First-principles data

HSE predicts that NbRh [Pmma, No. 51] (remark: not checked against measurements; the lattice has imaginary phonons at 295 K in one or more functionals) has a product ρλ of resistivity and mean free path (constant mean free path, along a) of 12.5 ×10⁻¹⁶ Ω m², a product ρλ of resistivity and mean free path (constant mean free path, along b) of 6.74 ×10⁻¹⁶ Ω m², a product ρλ of resistivity and mean free path (constant mean free path, along c) of 7.84 ×10⁻¹⁶ Ω m² and a product ρλ of resistivity and mean free path (constant mean free path, averaged over directions) of 8.43 ×10⁻¹⁶ Ω m².
r2SCAN + transition-state theory with r2SCAN vibrations predicts that V_Al on the Al–Li-terminated L1_2 Al3Li(111) surface (surface atoms repositioned to the most stable arrangement identified in the cell of the ideal termination) (remark: this method missed its lab check on pure metals' adatoms; its lowest form is Al vacancy plus Li on Al's site plus Al on Li's site; a lower form of the defect may exist; this form of the face wouldn't be stable in equilibrium) has a log10 of the defect's own diffusion coefficient in cm²/s at 300 °C (across [10-1]) of -7.9, a log10 of the surface mass-transport diffusivity δD in cm³/s at 100 °C (across [10-1], stoichiometric crystal) of -22.5, a log10 of the surface mass-transport diffusivity δD in cm³/s at 300 °C (across [10-1], stoichiometric crystal) of -18.0 and a log10 of the surface mass-transport diffusivity δD in cm³/s at 400 °C (across [10-1], stoichiometric crystal) of -16.8.
ωB97X-D3(BJ) gives gaseous AlCpCl2⁻ (doublet, rearranged, anion of: dichloro(cyclopentadienyl)aluminium) a Hirshfeld charge on the Al atom of 0.21 e, a Hirshfeld charge on each Cl atom of -0.36 e, a Hirshfeld spin population on the Al atom of 0.72 and a Hirshfeld spin population on each Cl atom of 0.07.
optB88-vdW//rev-vdW-DF2 gives the reaction CH3CCH* → CH2CCH* + H* on W(110) (remark: not checked against measurements) a reaction energy (each species adsorbed separately) of 0.15 eV.
PBE0-D3(BJ)//ωB97X-D3(BJ) predicts that the gas-phase dissociation (SiMeCl2)2 → CH3SiCl2SiCl2CH2 + H (parent molecule: 1,1,2,2-tetrachloro-1,2-dimethyldisilane) (remark: not checked against measurements) has a bond dissociation energy at 0 K of 4.21 eV.
harmonic transition-state theory on optB88-vdW//rev-vdW-DF2 predicts that the reaction AlClF2* → AlClF* + F* on Al-terminated Al3Ta(110) (remark: the same calculation in rev-vdW-DF2 missed its lab check on barriers) has a log10 of the forward rate constant in s⁻¹ (200 °C) of 4.9, a log10 of the forward rate constant in s⁻¹ (300 °C) of 6.5, a log10 of the forward rate constant in s⁻¹ (400 °C) of 7.5, a log10 of the backward rate constant in s⁻¹ (300 °C, per site at unit coverages) of 13.1 and a log10 of the reaction probability per collision from the gas (300 °C) of 0.0.
r2SCAN+rVV10 predicts that an 8-layer stack of MoS2 in AbA BcB CaC AbA BcB CaC AbA BcB stacking (sites lettered from the bottom, anions in capitals) (remark: not checked against measurements) has a mean electrostatic potential at layer 2's atoms minus layer 1's (from the bottom) of -47.3 mV, an electron transfer upward from layer 1 to layer 2 of 1.74 ×10¹² cm⁻², a mean electrostatic potential at layer 3's atoms minus layer 2's (from the bottom) of -56.6 mV, an electron transfer upward from layer 2 to layer 3 of 1.79 ×10¹² cm⁻², a mean electrostatic potential at layer 4's atoms minus layer 3's (from the bottom) of -57.2 mV and an electron transfer upward from layer 3 to layer 4 of 1.80 ×10¹² cm⁻².
PBEsol Born charges predicts that the cell's unreacted Si-H bonds (13, held in place) around the step C2H2(g) → C2H2* (at the two atoms of one dimer (bare Si and bare Si)) on otherwise H-covered 3C-SiC(001)-2×1 (cell area 1.5 nm²) (remark: not checked against measurements; rough, from few k-points) has a summed infrared intensity of their stretches (before the step, field normal to the surface) of 125 km/mol.
HSE06 on r2SCAN geometries gives a Zn atom (neighbours O at 1.92, 1.93 and 1.97 Å; nearest metal Zn at 2.61 Å; 1.98 Å from the defect) at an O vacancy (charge +1; the missing O was bonded to 1 In, 1 Ga and 2 Zn; nearest metals Zn at 1.7 Å, Zn at 2.0 Å, In at 2.3 Å, Ga at 2.9 Å and Ga at 3.7 Å) in amorphous In-Ga-Zn oxide (In:Ga:Zn = 1:1:2) (remark: not checked against measurements; a learned potential made the glass; the isotropic part lacks core polarization; this form is never the stable one in HSE06) an isotropic ⁶⁷Zn hyperfine coupling of 145 MHz, a principal ⁶⁷Zn hyperfine value (smallest in size) of 135 MHz, a principal ⁶⁷Zn hyperfine value (middle in size) of 137 MHz and a principal ⁶⁷Zn hyperfine value (largest in size) of 164 MHz.
DD-PBE0 on HSE06 geometries predicts that the N interstitial in ZnO (charge +1, spin 1, about Cs symmetry, nucleus: O with 4 Zn at 1.93 to 1.98 Å, 2.95 Å from the atom with the most spin, mean of 2 alike) has an isotropic ¹⁷O hyperfine coupling a of -5.56 MHz, an axial ¹⁷O hyperfine coupling b (A∥ = a + 2b) of -2.33 MHz, a quadrupole coupling eQVzz/h of ¹⁷O of -0.86 MHz and a net spin on the atom (in its Voronoi cell) of 0.025 electrons.
HSE06 on r2SCAN geometries gives an O atom (bonded to 2 In and 2 Zn; 2.96 Å from the defect) at interstitial H (charge -1; as a hydroxyl; nearest metals Zn at 2.3 Å, Zn at 2.5 Å, Zn at 2.6 Å, In at 2.7 Å and Zn at 3.0 Å) in non-crystalline In-Zn oxide of metal composition In:Zn = 1:3 (remark: such values missed their lab check; a learned potential made the glass; it may ionize in a larger cell; metals trap two of the electrons, and in HSE06 such forms are almost never as stable as charge +1) a quadrupole coupling C_Q of ¹⁷O of 1.50 MHz.
rev-vdW-DF2 predicts that Sc(CH3NCH2)(N(CH3)2) on Al3Sc(111) terminated by both Al and Sc (remark: this method missed its lab check) has a formation energy (against Sc(s), CH4(g), NH3(g) and H2(g)) of 1.50 eV.
B2GP-PLYP-D3(BJ)//ωB97X-D3(BJ) predicts that ZrF2Cl2 → ZrFCl2 + F (gas phase) (remark: not checked against measurements) has a bond dissociation energy at 0 K of 6.56 eV.
r2SCAN+rVV10 on r2SCAN geometries gives an extra Mo atom in amorphous Zn2SiO4 (charge 0, mean over cells' lowest sites) (remark: not checked against measurements; a learned potential made the glass; charge or spin leaves the guest in some cells; an electronic state is unsure) a solution energy (against bulk Mo) of 1.98 eV and a solution energy (against a free Mo atom) of -4.01 eV.
LC-ωPBE-D3(BJ)/SMD//B3LYP-D4 gives the reaction of CH3C(O)OOH with GeH2(GeH3)2 in water to give CH3COOH and GeH2(GeH3)(OGeH3) (1 M undissociated species in pure water, implicit solvent only) (remark: checked against only a few measurements) a Gibbs energy of reaction at 25 °C of -344.0 kJ/mol.
transition-state theory on r2SCAN+rVV10 gives the reaction O-H* + RuO4 → O-RuO3(OH)* at a full inhibitor layer of pivalic acid (bound by tBuCOOH + OH* → C5H9O2* + H2O; 2.8 per nm²) on amorphous SiO2 with 4.1 OH per nm² (1.45 nm² cell, gas at 10 Pa) (remark: not checked against measurements; one patch of a glass that a learned potential made; the slab has a lower form; with estimated vibrations) a log10 of the prefactor of the reaction from the adsorbed state in s⁻¹ (250 °C) of 11.2 and a log10 of the rate constant of the reaction from the adsorbed state in s⁻¹ (250 °C) of -2.3.
harmonic transition-state theory on optB88-vdW//rev-vdW-DF2 predicts that the surface reaction CH2C(O)CHC(C)O_ads → CHC(O)CHC(C)O_ads + H_ads on single-crystal Rh(211) (remark: the same calculation in rev-vdW-DF2 missed its lab check on barriers) has a log10 of the forward rate constant in s⁻¹ (200 °C) of 4.0, a log10 of the forward rate constant in s⁻¹ (300 °C) of 5.6, a log10 of the forward rate constant in s⁻¹ (400 °C) of 6.7 and a log10 of the backward rate constant in s⁻¹ (300 °C, per site at unit coverages) of 6.9.
optB88-vdW//rev-vdW-DF2 predicts that the surface reaction H2O(ads) + O(ads) → 2 OH(ads) on Mo(321) (remark: not checked against measurements) has a reaction energy (each species adsorbed separately) of -0.99 eV.
B3LYP-D4/C-PCM with no outer waters gives aqueous [VO2(C6H5O2)(OH)]⁻ (tetrahedral, singlet, ligand bound by 1 phenolic O, protonated at phenolic O; ligand, in any protonation state: catecholate) a bond length from V to the ligand's phenolic O of 1.842 Å, a bond length from V to oxo of 1.628 Å and a bond length from V to hydroxide of 1.824 Å.
ωB97M-V//ωB97X-D3(BJ) gives the gas-phase dissociation ZrF4(OH2)⁺ (in loosely held pieces) → ZrF3(OH2)⁺ + F (remark: not checked against measurements; DFT may falsely share the charge between the ion's pieces) a dissociation energy at 0 K of 1.16 eV.
r²SCAN gives Fe replacing Al at the peak of the γ-surface path for a 1/6[11-2] displacement on (111) in Al [Fm-3m, No. 225] a distance from Fe to its nearest atom (on the site nearest the fault plane) of 2.69 Å, a distance from Fe to its nearest atom (far from the fault) of 2.742 Å and a relaxation volume (far from the fault) of -7.3 Å³.
RPBE//rev-vdW-DF2 gives Ru(tmm) adsorbed on Ru(0001) precovered with 11.8 O per nm² (1.02 nm² cell, tmm: trimethylenemethane) (remark: the same calculation in rev-vdW-DF2 missed its lab check on clean surfaces) a formation energy (against Ru(s), CH4(g) and H2(g)) of 6.31 eV.
CCSD(T)//PBE0-D3(BJ) predicts that the gas-phase reaction GaMe2(CF3) → GaMe(CF3) + Me (remark: not checked against measurements) has a bond dissociation enthalpy at 298 K of 325.0 kJ/mol.
LDA gives ZnS in the wurtzite structure (stress-free, single domain) (remark: not checked against measurements) a piezoelectric constant d33 of 2.0 pm/V, a piezoelectric constant d31 of -1.3 pm/V, a piezoelectric constant d15 of -3.6 pm/V and a piezoelectric constant d33,f of a clamped film (along c) of 1.17 pm/V.
DD-PBE0 predicts that interstitial molecular O2 in amorphous In-Ga-Zn-O with In:Ga:Zn of 3:1:1 (relative to gas-phase O2 with the Fermi level at the bottom of the conduction band, in the configuration beside a void that for defect charge 0 is triplet O2, one oxygen atom bonded to indium at 2.59 Å and the other to no metal) (remark: a learned potential made the glass; not checked against measurements, and a related check on crystals missed; without dispersion; one site in one model; includes a lasting rearrangement of the glass) has a formation energy (charge -1) of 0.34 eV and a formation energy (charge -2) of -0.16 eV.
DD-r2SCAN gives the Cl–vacancy pair moving on the O sublattice in corundum (Al2O3) (path: the lowest for long-range travel within one plane, charge +1) (remark: a rival form or path lies close; not checked against measurements) a lowest principal value of the saddle's elastic dipole less the ground state's orientation average (positive if it expands the crystal) of -1.0 eV, a middle principal value of the saddle's elastic dipole less the ground state's orientation average (positive if it expands the crystal) of 11.2 eV and a highest principal value of the saddle's elastic dipole less the ground state's orientation average (positive if it expands the crystal) of 14.7 eV.
r2SCAN+rVV10 predicts that individual Re atom on a free-standing graphene membrane with one C vacancy, its 3 undercoordinated neighbours replaced by N (remark: this method missed its lab check; a lower state that displaces an atom of the sheet isn't counted) has an energy relative to bulk Re (at its deepest site) of 3.54 eV and an energy relative to an adatom on the pristine sheet (at its deepest site) of -4.26 eV.
transition-state theory on rev-vdW-DF2//r2SCAN+rVV10 (no better than guessing on published processes) gives the initial uptake of tricarbonyl(trimethylenemethane)ruthenium after the inhibitor (dimethylamino)trimethylsilane (100 Pa; a layer with a one-molecule gap in each cell wherever it stays) on bare Pt(111) surface relative to amorphous SiO2 with 4.1 OH nm⁻² (P_prec = 10 Pa) (remark: this method missed its lab check on sticking probabilities; first steps on ideal surfaces, not a film's selectivity; one patch of a glass that a learned potential made; the limits are for a further step that takes 1 s or no time; the reference surface relaxed to a lower form; the slab has a lower form; this approach missed its lab check on selectivity; uptake on Pt(111) may be too high; uptake on SiO2 is rough) a lower limit of log10 of the uptake rate on Pt(111) over that on SiO2 (250 °C) of 16.8 and a upper limit of log10 of the uptake rate on Pt(111) over that on SiO2 (250 °C) of 19.3.
rev-vdW-DF2 on r2SCAN+rVV10 geometries predicts that single V atom on free-standing ML 1T-HfSe2 with a top-bottom Se vacancy pair at the shortest possible separation (remark: the same calculation in r2SCAN+rVV10 missed its lab check; the empty opening is metastable) has a binding energy (at its deepest site, against the free atom, positive if bound) of 3.91 eV and an energy relative to an adatom on the pristine sheet (at its deepest site) of -0.32 eV.
rev-vdW-DF2 predicts that CH3CHCH3 adsorbed on the silicon-terminated (021) face of the C49 polymorph of TiSi2 (a axis shortest, b axis longest) has a shortest bond from adsorbate C to surface Si of 1.95 Å and a C-C bond length within the adsorbate of 1.53 Å.
rev-vdW-DF2 gives CH3NCCH2 on the Sc/Si-terminated ScSi(010) surface (c < a < b setting) (remark: this method missed its lab check) an adsorption energy (negative if bound) of -2.76 eV and a formation energy (against CH4(g), NH3(g) and H2(g)) of 2.34 eV.
r2SCAN molecular dynamics gives one impact of a neutral 25 eV Ar atom on chlorinated monoclinic HfO2(-111), with 2.3 terminal Cl and 6.9 bridging Cl per nm² (incident along the normal, on a line that passes 0.48 Å from Cl 1.1 Å above the top and 1.72 Å from Hf 0.6 Å below the top, slab at 0 K) (remark: one trajectory, not a mean) a greatest depth of the Ar (below the host's highest atom, negative above it) of -1.68 Å, a closest approach of the projectile to any Cl atom of 1.65 Å, a closest approach of the projectile to any Hf atom of 2.88 Å, a closest approach of the projectile to any O atom of 2.90 Å, a greatest recoil energy of any of the slab's O atoms of 1.57 eV and a greatest recoil energy of any of the slab's Hf atoms of 1.23 eV.